With PBEsol, we obtain for Mn$_3$B$_4$ (No. 71) a net magnetic moment of 0.7 μB/atom.
With HSE06, we obtain for Al$_6$InSb$_7$ (No. 146) (at the lattice parameters of InGa$_6$Sb$_7$) a mean electron effective mass of 0.29 m_e.
With PBEsol, we obtain for Zn$_2$CdMg$_2$O$_5$ (No. 119) a bulk modulus of 127 GPa.
Calculations on ZnAg$_2$SiSe$_2$Te$_2$ (No. 5) (-2% [100] uniaxial strain) with PET-MAD-S 1.6 (machine-learned potential) yield a volume of 27 Å³/atom.
With r²SCAN, we obtain for Bi$_2$SnSr$_2$ (No. 71) a lattice constant a of 4.629 Å, a lattice constant b of 7.735 Å, a lattice constant c of 9.731 Å, a density of 6.787 g/cm³ and a mean distance to the nearest neighbour of 3.348 Å.
With rVV10, we obtain for C$_3$H$_7$NO$_2$Te (No. 19) a formation energy of -0.4 eV/atom.
Calculations on Mg$_2$SrP$_2$ (No. 139) with PBEsol yield a formation energy of -0.9 eV/atom.
Calculations on AlBiH$_6$ (No. 225) with RPA@r2SCAN yield a formation energy of 0.4 eV/atom.
Calculations on Fe8Pt6CoPd (P-1) with PBEsol yield a volume of 13 Å³/atom.
With PBEsol, we obtain for URh2Si2 (I4/mmm) (+1.2% biaxial strain in the (110) plane) a calculated band gap of 0.0 eV.
With r²SCAN, we obtain for NiRhVTa$_5$ (No. 1) (P1 configuration, 50% heteroatomic pairs) a density of states within about 0.4 eV of the Fermi level of 0.882 states/eV per atom and an energy relative to the Pmm2 order of 3.159 meV/atom.
With SevenNet-0 (machine-learned potential), we obtain for Fe$_2$SrSe$_4$ (No. 87) (remark: without LO-TO splitting) a highest zone-center phonon frequency of 307 cm-1.
With r²SCAN, we obtain for scheelite-type WPbO$_4$ (+1% strain along the [001] axis, no transverse cell relaxation) a mean electron effective mass of 1.02 m_e.
Calculations on SnZnSSe (No. 186) with MS-PBEl yield a mean electron effective mass of 0.45 m_e.
Calculations on Ba$_3$OS$_2$ (No. 164) (P3m1 configuration, 33% heteroatomic pairs) with SevenNet-l3i5 (machine-learned potential) yield a volume of 29 Å³/atom.
With r²SCAN, we obtain for Nb2SeS (Cm) (+2% biaxial strain in the (001) plane) a calculated band gap of 0.0 eV.